Computed values

With rev-vdW-DF2, we obtain for *SiH3CH3 decomposition to *CH3 + *SiH3 over the Si-terminated (110) facet of Mo3Si already covered by 8.9 Cl adatoms per nm² (surface cell area 1.35 nm²) (remark: the layer rearranges into a higher form than its reference, and a lower one may exist) a transition-state C–Si bond length for the bond being broken of 2.52 Å, a transition-state imaginary-mode wavenumber with immobile slab atoms, sign dropped of 49 cm-1, a net charge on the adsorbate at the saddle point (Bader partitioning) of -0.14 e and a ΔE_ZPE‡ for the forward reaction of 0.04 eV.